Simulation summary

According to r2SCAN+rVV10, a polar o-phase (Pca21) ZrO2 (010) film with 2 layers of metal ions and vacuum on both sides (polar axis c, in-plane lattice relaxed, with areas as cut, bare) (remark: this method missed its lab check; the film left that phase as it relaxed, and what it became depends on the search) has an expansion (+) or contraction (−) of the 1–2 cation layer spacing relative to bulk (numbering starts at the outermost layer, both faces averaged) of 2.3 %.

At the PBEsol ΔSCF on r2SCAN+rVV10 geometries level, a C atom (in C2H6Ga; bonded to 3 H and Ga; one of 2 alike) of reacted GaMe3 (split into C2H6Ga (on Si) and CH3 (on Si)) on Si(100)-(2×1), with one H on each dimer atom (coverage 0.85 per nm²) (remark: not checked against measurements; other products may be lower) shows a shift in carbon 1s binding energy from that of carbon bonded to 3 H and Ga in trimethylgallium vapour of -1.04 eV.

According to optB88-vdW//rev-vdW-DF2, TiCl4* + AlH3* -> AlH3Cl* + TiCl3* on Al-terminated Al3Ti (110) (remark: the same calculation in rev-vdW-DF2 missed its lab check) has an activation barrier from reactants adsorbed at infinite separation of 0.66 eV.

According to harmonic transition-state theory on rev-vdW-DF2, the reaction Al(MeCp)Cl* → AlCl* + (MeCp)* on Al/Sc-terminated Al3Sc(111) (remark: this method missed its lab check on barriers; the saddle is mainly another motion than the bond's breaking) has a log10 of the forward rate constant in s⁻¹ at 200 °C of 9.2, a log10 of the forward rate constant in s⁻¹ at 300 °C of 9.7, a log10 of the forward rate constant in s⁻¹ at 400 °C of 10.0 and a log10 of the backward rate constant in site⁻¹ s⁻¹ at 300 °C and unit coverages of 5.3.

According to HSE06 on r2SCAN geometries, an O atom (neighbours Ga at 1.83 Å (which has 4 O), In at 1.98 Å (5 O), In at 2.13 Å (6 O); 1.99 Å from the defect) at an O vacancy (charge +1; the missing O was bonded to 1 In, 1 Ga and 2 Zn; nearest metals Zn at 1.9 Å, Zn at 1.9 Å, Ga at 2.0 Å, In at 2.4 Å and In at 3.3 Å) in a-In–Ga–Zn–O with cation ratio In:Ga:Zn = 2:3:1 (remark: not checked against measurements; a learned potential made the glass; the structure isn't a minimum in HSE06; this form is never the stable one in HSE06) has an isotropic hyperfine interaction constant of the ¹⁷O nucleus of -29.8 MHz, an oxygen-17 principal hyperfine parameter A of smallest magnitude of -19.9 MHz, a ¹⁷O hyperfine principal value (intermediate in magnitude) of -20.3 MHz and a ¹⁷O hyperfine tensor eigenvalue of greatest magnitude of -49.2 MHz.

According to HSE06, Ru replacing Hf (RuHf) in m-hafnium(IV) oxide (charge -3, spin 1/2, about C1 symmetry, nucleus: Ru with 4 O at 2.02 to 2.13 Å and 1 Hf at 2.67 Å, part of the defect and with the most spin) (remark: transition-metal guests' couplings missed their lab check; this charge is never the stable one; the orbital term is left out, and may be large) has a ¹⁰¹Ru HFC tensor eigenvalue with the smallest absolute value of -122 MHz, a principal component of the ruthenium-101 hyperfine interaction with the second-largest magnitude of -146 MHz, a largest-magnitude principal value of the ¹⁰¹Ru hyperfine tensor of -207 MHz and a core-polarization part of the isotropic ¹⁰¹Ru hyperfine coupling of 18.3 MHz.

According to ωB97M-V/SMD//B3LYP-D4, HF-assisted hydrolysis of the Si–O bond in the SiO2 cluster model Si(OSiH3)(OH)2-OSiH3 in aqueous solution (3 further explicit waters, etchant at 1 mol/L, associative path) (remark: this method missed its lab check) has a gas-phase ΔEel part of the activation Gibbs energy at 25 °C of 29.6 kJ mol⁻¹, an implicit solvation contribution to the free energy barrier at 25 °C of -11.6 kJ mol⁻¹, a ZPE correction to the activation free energy at 25 °C of 6.5 kJ mol⁻¹, a finite-temperature enthalpy correction to the Gibbs free energy barrier (without ZPVE) at 25 °C of -6.7 kJ mol⁻¹ and a −TΔS‡ at 25 °C of 72.1 kJ mol⁻¹.

At the r2SCAN+rVV10 with PBEsol's Born charges and ε∞ level, rutile TiO2 with 1 Ge for Ti in 8 formula units ((110) film at 0% biaxial strain, space group C2/m, the ideal rutile cell's axes a ≤ b, single domain at 0 K and fixed strain) (remark: this method missed its lab check; for one orientation of the dopants; undoped rutile TiO2 comes out much too soft) shows an isotropic average of the static dielectric tensor of 135, a static k value in the film thickness direction of 116, a static dielectric constant along a of 127, a static permittivity εb of 127 and a c-axis static κ of 153.